With r²SCAN, we obtain for rhombohedral CoLa2Ni3 (R-3m) a volume of 16.3 Å³ per atom.

With r²SCAN+rVV10, we obtain for orthorhombic FrLuTe3Zn (Cmcm) a Zn-site Vzz of -2.52 ×10²¹ V/m², a η of the EFG at Zn of 0.61, an unsigned quadrupole coupling constant (QCC) of Zn of 7.43 MHz and a highest-frequency Zn NQR line of 2.10 MHz.

Calculations on triclinic C23H45N3O3 (P1) with r²SCAN+rVV10 yield a hole effective mass at 4° from [1−10] of 1.8 m_e and a hole effective mass at 4° from [110] of 6.4 m_e.

With r²SCAN, we obtain for NdPtSn (Pnma) a wavelength at the reflectance minimum of 400 nm and a dip reflectance of 39 %.

With r²SCAN shifted to the HSE06 gap, we obtain for monoclinic O7SrV2Zn (P21/c) a principal index of refraction at λ = 589 nm with vibration direction 11° from c of 1.99, a refractive index at 589 nm in a direction 16° from the a axis of 2.08 and a refractive index nb at 589 nm of 2.14.

Calculations on hexagonal As2Ba2Mg2O (P63/mmc) with r²SCAN+rVV10 yield an energy spacing of the two uppermost valence bands of 0.00 eV.

With r²SCAN, we obtain for monoclinic Al2ZnZr2 (C2/m) a Zr 4d electron count per atom (filled states) of 3.2, an occupied Zr 4d band center relative to the Fermi level of -1.54 eV, a Zn 3d electron count per atom (filled states) of 9.9, an occupied Zn 3d band center relative to the Fermi level of -7.54 eV, an Al 3p electron count per atom (filled states) of 2.6 and an occupied Al 3p band center relative to the Fermi level of -2.48 eV.

With r²SCAN, we obtain for triclinic AcO8RbS2 (P-1) a hole effective mass at 5° from the a* axis of 8.1 m_e and a hole effective mass at 13° from [01−1] of 30 m_e.

Calculations on monoclinic AmO9Ta3 (P21/m) with r²SCAN yield an energy above hull (E_hull) of 6 meV/atom, an energy of cohesion of 7.17 eV/atom, a calculated density of 9.24 g/cm^3 and a formation energy with SOC of -3.197 eV/atom.

With r²SCAN, we obtain for perovskite H3LiNi an abs. cross section per particle volume (small sphere in water, 400–700 nm) of 47 μm²/μm³ and an abs. cross section per particle volume (small sphere in water, 700–1350 nm) of 7.9 μm²/μm³.

Calculations on Sc4Pd5Pt (C2/m) with r²SCAN yield a mean Bader basin volume V_Bader of Sc of 10.3 Å³, a mean Bader basin volume V_Bader of Pd of 21.0 Å³ and a mean Bader basin volume V_Bader of Pt of 23.6 Å³.

With r²SCAN, we obtain for orthorhombic OSSrZn (Cmcm) an energy above hull (E_hull) of 26 meV/atom, an energy of cohesion of 4.29 eV/atom and a calculated density of 4.75 g/cm^3.

Calculations on Hf6CrSi2 (P-62m) with r²SCAN yield an orbital-resolved DOS at EF for Hf 5d (eV⁻¹ per Hf atom) of 0.76, an orbital-resolved DOS at EF for Cr 3d (eV⁻¹ per Cr atom) of 0.61 and an orbital-resolved DOS at EF for Si 3p (eV⁻¹ per Si atom) of 0.17.

With r²SCAN, we obtain for NiAsF (P21) an elastic stiffness constant C11 of 152 GPa, an elastic stiffness constant C12 of 80.4 GPa, an elastic stiffness constant C13 of 64.3 GPa, an elastic stiffness constant C22 of 122 GPa, an elastic stiffness constant C23 of 78.7 GPa and an elastic stiffness constant C33 of 150 GPa.

With r²SCAN, we obtain for orthorhombic AlNi2Sc6 (Immm) an abs. cross section per particle volume (small sphere in water, 400–700 nm) of 18 μm²/μm³ and an abs. cross section per particle volume (small sphere in water, 700–1350 nm) of 4.9 μm²/μm³.

With r²SCAN shifted to the HSE06 gap, we obtain for trigonal F6InSiTl (P3m1) a refractive index n (λ → ∞) of 1.73, a high-frequency dielectric constant of 3.00, an index of refraction at 589 nm of 1.77, an optical birefringence (λ → ∞) of 0.021, an optical anisotropy Δn (589 nm) of 0.022 and an Abbe number of 26.

Calculations on Au5Al4 (Immm) with r²SCAN yield a R(450 nm) of 68 %, a R(550 nm) of 70 %, a R(633 nm) of 71 % and a R(650 nm) of 71 %.

With r²SCAN, we obtain for Zr3Ru2 (P4/mmm) an enthalpy of formation of -0.56 eV/atom.

Calculations on monoclinic F5RbRu (C2/c) with r²SCAN yield a Rb-site Vzz of -1.83 ×10²¹ V/m², a η of the EFG at Rb of 0.39, an unsigned quadrupole coupling constant (QCC) of Rb of 5.90 MHz, a highest-frequency Rb NQR line of 3.02 MHz, a Ru-site Vzz of -19.3 ×10²¹ V/m² and a η of the EFG at Ru of 0.56.

With r²SCAN, we obtain for PaVO5 (C2/c) a theoretical electronic band gap of 3.20 eV.

Calculations on monoclinic Br6KLaRb2 (P21/c) with r²SCAN+rVV10 yield a Rb 4p electron count per atom (filled states) of 6.0, a VBM-referenced center of mass of the occupied Rb 4p partial DOS of -8.74 eV, a K 3p electron count per atom (filled states) of 6.0, a VBM-referenced center of mass of the occupied K 3p partial DOS of -11.39 eV, a La 5d electron count per atom (filled states) of 1.6 and a La 4f electron count per atom (filled states) of 0.2.

Calculations on Ni2ZnSn (Fm-3m) with r²SCAN yield a theoretical Eg^SOC of 0.00 eV.

With r²SCAN+rVV10, we obtain for monoclinic C14H20N2O2 (P21) a N 2p electron count per atom (filled states) of 3.2 and a VBM-referenced center of mass of the occupied N 2p partial DOS of -4.42 eV.

Calculations on Ca2InAlS5 (Cmc21) with r²SCAN yield a K/G of 2.02, a longitudinal sound velocity of 4.97 km s⁻¹, a transverse wave speed cT of 2.71 km s⁻¹, a vm of 3.03 km s⁻¹, a Debye temperature TD of 324 K and a κph,min of 0.75 W/(m·K).